Task: estimate the PBE result for monoclinic Si₁₁C (#6).
Answer: electronic density of states near the Fermi level (within about 0.4 eV) 0.066 states/eV per atom

Task: estimate the PBE result for Ta₃AlC₂ MAX phase (+3% [0001] uniaxial strain, lateral dimensions fixed).
Answer: electronic density of states near the Fermi level (within about 0.4 eV) 0.184 states/eV per atom

Q: What does PBE give for monoclinic W₃VS₂Se₆ (#6)?
A: The electronic density of states near the Fermi level (within about 0.4 eV) is 0.252 states/eV per atom.

Q: What does r²SCAN give for HfMo2N3 (P-6m2)?
A: The electronic density of states near the Fermi level (within about 0.4 eV) is 0.396 states/eV per atom.

Task: estimate the PBE result for monoclinic WMo₅N₆ (#12) (uniaxial strain ε = +3% along [001]).
Answer: electronic density of states near the Fermi level (within about 0.4 eV) 0.490 states/eV per atom

Task: estimate the PBE result for rhombohedral CuPb₄Se₄S₄ (#160) (under biaxial strain of +1.2% in the (0001) plane).
Answer: electronic density of states near the Fermi level (within about 0.4 eV) 0.557 states/eV per atom, strain-induced change in total energy 1.319 meV atom⁻¹ and average in-plane stress (tensile positive) 0.689 GPa

Task: estimate the PBE result for trigonal WTaRh₃Al₇ (#149) (remark: doubtful).
Answer: electronic density of states near the Fermi level (within about 0.4 eV) 0.663 states/eV per atom

Task: estimate the PBEsol result for monoclinic Pb₂CGe (#8).
Answer: electronic density of states near the Fermi level (within about 0.4 eV) 0.342 states/eV per atom

Task: estimate the r²SCAN result for orthorhombic W₄GeSi₇ (#38) (pressurized to 4 GPa).
Answer: electronic density of states near the Fermi level (within about 0.4 eV) 0.101 states/eV per atom

Task: estimate the rev-vdW-DF2 result for monoclinic W₂Nb₂STe₇ (#8) (remark: doubtful).
Answer: electronic density of states near the Fermi level (within about 0.4 eV) 0.524 states/eV per atom

Task: estimate the optB88-vdW result for orthorhombic ZrWMo₂S₈ (#25) (+2% [100] uniaxial strain, lateral dimensions fixed) (remark: doubtful: the average over energy may be far from the value at the Fermi level itself, and can even change the other way).
Answer: electronic density of states near the Fermi level (within about 0.4 eV) 0.312 states/eV per atom

Task: estimate the revPBE+D3(BJ) result for hexagonal Cu₂SSe (#187) (pressurized to 6 GPa).
Answer: electronic density of states near the Fermi level (within about 0.4 eV) 0.322 states/eV per atom

Task: estimate the optB88-vdW result for Au4In7Bi (Amm2) (+2.4% biaxial strain in the (100) plane, other dimensions held).
Answer: electronic density of states near the Fermi level (within about 0.4 eV) 0.380 states/eV per atom

Q: What does r²SCAN give for Ta2Al3C4 (P63/mmc) (-1% uniaxial strain along [1-100])?
A: The electronic density of states near the Fermi level (within about 0.4 eV) is 0.130 states/eV per atom, the strain-induced change in total energy is 1.327 meV atom⁻¹ and the axial stress under uniaxial loading (tensile positive) is -3.686 GPa.

Q: What does AM05 give for tetragonal Mo₅Si₃ (biaxially strained by +1% in the (001) plane, cell otherwise fixed)?
A: The electronic density of states near the Fermi level (within about 0.4 eV) is 0.632 states/eV per atom, the strain-induced change in total energy is 5.533 meV atom⁻¹ and the average in-plane stress (tensile positive) is 6.114 GPa.

Task: estimate the PBEsol result for trigonal Sn₃Pb₉Si₄ (#156).
Answer: electronic density of states near the Fermi level (within about 0.4 eV) 0.329 states/eV per atom

Q: What does PBE give for rhombohedral YTaAg₂Cu₈ (#160) (under biaxial strain of +2% in the (0001) plane)?
A: The electronic density of states near the Fermi level (within about 0.4 eV) is 0.466 states/eV per atom, the strain-induced change in total energy is 8.066 meV atom⁻¹ and the average in-plane stress (tensile positive) is 4.329 GPa.

Q: What does LAK give for cubic MnTe₂ (#205) (under biaxial strain of +1.5% in the (110) plane)?
A: The electronic density of states near the Fermi level (within about 0.4 eV) is 0.529 states/eV per atom, the spin polarisation near the Fermi level is 7.11 % and the maximum site-projected spin moment is 3.979 Bohr magnetons.
Experimentally, unstrained MnTe2 (pyrite, Pa-3) has an ordered moment of 5 μB (for Mn).

Task: estimate the LDA result for hexagonal TiMo₃S₈ (#187).
Answer: electronic density of states near the Fermi level (within about 0.4 eV) 0.130 states/eV per atom

Q: What does r²SCAN give for PbSi5Ge6 (P3m1) (+1.5% uniaxial strain along [0001])?
A: The electronic density of states near the Fermi level (within about 0.4 eV) is 0.119 states/eV per atom, the strain-induced change in total energy is 2.187 meV atom⁻¹ and the axial stress under uniaxial loading (tensile positive) is 2.194 GPa.

Q: What does PBEsol give for orthorhombic MnCoPt₂ (#47) (uniaxial strain ε = -3.6% along [100])?
A: The electronic density of states near the Fermi level (within about 0.4 eV) is 0.998 states/eV per atom, the maximum site-projected spin moment is 3.238 Bohr magnetons, the strain-induced change in total energy is 21.23 meV atom⁻¹ and the axial stress under uniaxial loading (tensile positive) is -14.95 GPa.

Q: What does r2SCAN+rVV10 give for trigonal Bi₇AsSe₄ (#156) ([1-100], [0001] shear strain component = +4.5%)?
A: The electronic density of states near the Fermi level (within about 0.4 eV) is 0.363 states/eV per atom.

Task: estimate the PBEsol result for hexagonal CaMg₄Y (#187) (under biaxial strain of +1.6% in the (0001) plane).
Answer: electronic density of states near the Fermi level (within about 0.4 eV) 0.843 states/eV per atom, strain-induced change in total energy 3.074 meV atom⁻¹ and average in-plane stress (tensile positive) 1.178 GPa

Task: estimate the PBE result for Nb5Ga13 (Cmmm) (-2% uniaxial strain along [001]).
Answer: electronic density of states near the Fermi level (within about 0.4 eV) 0.273 states/eV per atom, strain-induced change in total energy 3.089 meV atom⁻¹ and axial stress under uniaxial loading (tensile positive) -3.065 GPa